First-principles data

r2SCAN+rVV10 gives a C atom (in CH3; bonded to 3 H, and to Si of the surface) of reacted InMe3 (split into CH3In (on Ge and Si), CH3 (on Ge) and CH3 (on Si)) on bare Si0.5Ge0.5(100), with buckled dimers (p(2×2)) (coverage 0.82 per nm²) (remark: one random arrangement of the alloy; other products may be lower) a bond length C-H of 1.09 Å, a bond length C-Si (to the surface) of 1.88 Å and a height above the adsorbate-free surface's top heavy atom of 1.3 Å.

r2SCAN+rVV10 predicts that a C atom (in C4H11O3P; bonded to 3 H and C) of reacted BuPO3H2 (bonded to the surface, from which Cl came loose) on 2×1-reconstructed Si(100) slab with both atoms of every dimer singly Cl-terminated (coverage 0.42 per nm²) (remark: other products may be lower) has a bond length C-H of 1.09 Å, a bond length C-C of 1.52 Å and a height above the adsorbate-free surface's top heavy atom of 3.4 Å.

r2SCAN+rVV10 gives a C atom (bonded to 3 H and C; one of 2 alike) of intact adsorbed AlMe2(OiPr) on uncovered, distorted (100) face of TaN in its cubic phase (coverage 0.65 per nm²) (remark: the thin slab distorts; the surface is metastable, as it has a lower form) a bond length C-H of 1.09 Å, a bond length C-C of 1.52 Å and a height above the adsorbate-free surface's top heavy atom of 3.2 Å.

r2SCAN+rVV10 predicts that a C atom (bonded to 3 H and C; 3.5 Å above the adsorbate-free surface's top heavy atom; one of 3 alike) of intact adsorbed Si(OEt)4 on pristine (0001) facet of β-phase Si₃N₄ (coverage 0.67 per nm²) (remark: the surface is metastable, as it has a lower form; partly dissociated, with a bond stretched by over 18%) has a bond length C-H of 1.09 Å and a bond length C-C of 1.51 Å.

r2SCAN+rVV10 predicts that a C atom (bonded to H, 2 C and Al; one of 3 alike) of intact adsorbed Al(iPr)3 on α-cristobalite SiO2(101) with 4.9 single silanols per nm² (coverage 0.61 per nm²) has a bond length C-H of 1.10 Å, a shortest bond length C-C of 1.53 Å, a longest bond length C-C of 1.54 Å, a bond length C-Al of 1.99 Å and a height above the adsorbate-free surface's top heavy atom of 2.9 Å.

r2SCAN+rVV10 predicts that a C atom (bonded to 3 H and Si; one of 2 alike) of intact adsorbed SiMe2(NMe2)2 on bare In0.5Ga0.5As(110) (coverage 0.69 per nm²) (remark: the alloy is an ordered stand-in) has a bond length C-H of 1.09 Å, a bond length C-Si of 1.86 Å and a height above the adsorbate-free surface's top heavy atom of 3.4 Å.

r2SCAN+rVV10 predicts that a C atom (bonded to 3 H and C; one of 2 alike) of intact adsorbed iPrOH on bare, unpassivated (110) InP (coverage 0.68 per nm²) has a bond length C-H of 1.09 Å, a bond length C-C of 1.51 Å and a height above the adsorbate-free surface's top heavy atom of 2.8 Å.

r2SCAN+rVV10 predicts that a C atom (bonded to H and 2 C; one of 2 alike) of intact adsorbed pyridine on clean hexagonal 4H-SiC(112̄0) (coverage 0.93 per nm²) has a bond length C-H of 1.08 Å, a shortest bond length C-C of 1.33 Å, a longest bond length C-C of 1.50 Å and a height above the adsorbate-free surface's top heavy atom of 2.5 Å.

r2SCAN+rVV10 gives a C atom (in C6H15InN; bonded to 3 H and In) of the adsorbed product of the step O-H* + InMe2(dmp) → O-InMe(dmp)* + CH4 (dmp = 3-dimethylaminopropyl) on hydroxylated wurtzite ZnO(0001) surface with 5.6 OH per nm² in bridge sites (coverage 0.92 per nm²) (remark: the slab has an unscreened polarization field; the product may have lower forms) a bond length C-H of 1.09 Å, a bond length C-In of 2.17 Å and a height above the adsorbate-free surface's top heavy atom of 2.7 Å.

r2SCAN+rVV10 gives a C atom (bonded to H, 2 C and Ru, and to Zr of the surface) of intact adsorbed Ru(EtCp)2 on hydroxylated monoclinic ZrO2(-111), with 4.5 bridging OH per nm² (coverage 0.75 per nm²) a bond length C-H of 1.08 Å, a shortest bond length C-C of 1.43 Å, a longest bond length C-C of 1.44 Å, a bond length C-Ru of 2.17 Å, a bond length C-Zr (to the surface) of 2.89 Å and a height above the adsorbate-free surface's top heavy atom of 1.2 Å.

r2SCAN+rVV10 gives a C atom (bonded to 2 H, C and Al; one of 3 alike) of intact adsorbed AlEt3 on TiN(111) with a complete NH monolayer at the would-be N positions (coverage 1.08 per nm²) (remark: an idealized termination) a bond length C-H of 1.10 Å, a bond length C-C of 1.53 Å, a bond length C-Al of 2.01 Å and a height above the adsorbate-free surface's top heavy atom of 3.0 Å.

r2SCAN+rVV10 predicts that a C atom (bonded to 2 H, N and C; one of 4 alike) of intact adsorbed Hf(NEtMe)4 on amorphous InGaZnO4 with 6.9 OH per nm² (coverage 0.43 per nm²) (remark: one small patch, and a learned potential made the glass; the surface is metastable, as it has a lower form; at best metastable, as a reacted form is lower) has a bond length C-H of 1.10 Å, a bond length C-N of 1.48 Å, a bond length C-C of 1.52 Å and a height above the adsorbate-free surface's top heavy atom of 1.7 Å.

r2SCAN+rVV10 predicts that a C atom (bonded to H and 2 C, and to 2 Mo of the surface; one of 2 alike) of intact adsorbed (benzene)(1,3-cyclohexadiene)ruthenium on uncovered (110) face of molybdenum (coverage 0.89 per nm²) (remark: partly dissociated, with a bond stretched by over 18%) has a bond length C-H of 1.15 Å, a shortest bond length C-C of 1.49 Å, a longest bond length C-C of 1.53 Å, a shortest bond length C-Mo (to the surface) of 2.32 Å, a longest bond length C-Mo (to the surface) of 2.55 Å and a height above the adsorbate-free surface's top heavy atom of 2.1 Å.

r2SCAN+rVV10 gives a C atom (bonded to H, N and C; one of 2 alike) of intact adsorbed pyridine on pristine (010) facet of β-phase Ga₂O₃ (coverage 0.73 per nm²) (remark: the surface is metastable, as it has a lower form) a bond length C-H of 1.09 Å, a bond length C-N of 1.35 Å, a bond length C-C of 1.38 Å and a height above the adsorbate-free surface's top heavy atom of 1.8 Å.

r2SCAN+rVV10 predicts that a C atom (bonded to 3 H and S) of intact adsorbed MeSO3H on uncovered (110) face of tungsten (coverage 0.88 per nm²) (remark: at best metastable, as a reacted form is lower) has a bond length C-H of 1.09 Å, a bond length C-S of 1.76 Å and a height above the adsorbate-free surface's top heavy atom of 3.8 Å.

r2SCAN+rVV10 predicts that a C atom (bonded to H, 2 C and Pt; one of 3 alike) of intact adsorbed Pt(MeCp)Me3 on amorphous Al₂O₃ surface at a coverage of 7.2 F atoms per nm² (coverage 0.90 per nm²) (remark: one small patch, and a learned potential made the glass; the surface is metastable, as it has a lower form) has a bond length C-H of 1.08 Å, a shortest bond length C-C of 1.41 Å, a longest bond length C-C of 1.44 Å, a bond length C-Pt of 2.36 Å and a height above the adsorbate-free surface's top heavy atom of 0.8 Å.